cesium mercury gallium selenide (CsHg<sub>2</sub>GaSe<sub>4</sub>), thin (001)-oriented layer, about 9 Å thick (on the ordered crystal's own axes), with Zn for the outermost Hg
functional: DFT (r2SCAN)
calculated min. direct gap: 2.131 eV

Ni-Cu compound Ni<sub>4</sub>Cu<sub>3</sub> [I4/mmm, #139], (100) surface plane, 6.2 Å film
functional: DFT (r2SCAN)
density of states N(E) averaged over approximately E<sub>F</sub> ± 0.2 eV: 0.758 states/eV per atom
spin polarisation of the electronic states near the Fermi level: -54.27 %
maximum local spin moment: 0.841 Bohr magnetons

Ta10W [C2/m], (100) surface, 17.5 Å film
functional: DFT (r2SCAN)
surface energy γ: 2.90 J/m²

WMo9 [P4/mmm], Ta substituting for W, 1 in 4
functional: hybrid DFT (HSE06)
ΔE<sub>sub</sub>: -0.66 eV

cadmium mercury zinc selenide (CdHgZnSe<sub>3</sub>) [P1, #1], Al-on-Hg substitution (site 2 of 2), 1 in 4
functional: hybrid DFT (HSE06)
calculated maximum bandgap in the neighbourhood of the Fermi energy: 1.081 eV
calculated energy of the lowest unoccupied state relative to the highest occupied state: 0.000 eV

Lu-Y-Fe-Co compound LuY<sub>2</sub>Fe<sub>6</sub>Co<sub>3</sub> [R-3m, #166]
functional: N12
calculated electronic band gap: 0.00 eV

scandium nickel carbide (Sc<sub>3</sub>NiC<sub>4</sub>) [Immm, #71], (100) surface plane, 8.5 Å film
functional: DFT (PBEsol)
density of states N(E) averaged over approximately E<sub>F</sub> ± 0.2 eV: 0.515 states/eV per atom

Ge2Si10H3, sheet
functional: sX-LDA
calculated electronic band gap: 0.94 eV

NiSiO<sub>3</sub> [C2/c, #15]
functional: DFT (PBEsol)
K<sub>0</sub>: 117 GPa

perovskite InGdO<sub>3</sub>, neutral Gd monovacancy, 40-atom cell
functional: hybrid DFT (HSE06)
remark: doubtful
calculated maximum bandgap in the neighbourhood of the Fermi energy: 2.685 eV
calculated energy of the lowest unoccupied state relative to the highest occupied state: 0.097 eV
maximum local spin moment: 6.934 Bohr magnetons

Au3Cu [Pmmn]
functional: PET-OMat-S (machine-learned potential)
formation energy per atom: -0.03 eV atom⁻¹
experimental value: Au3Cu (phase not stated): formation enthalpy = -16.1 kJ/mol, or -0.0417 eV/atom (298 K)

lanthanum rhodium palladium phosphide (LaRhPdP<sub>2</sub>) [P4/nmm, #129]
functional: hybrid DFT (HSE06)
density of states N(E) averaged over approximately E<sub>F</sub> ± 0.2 eV: 0.284 states/eV per atom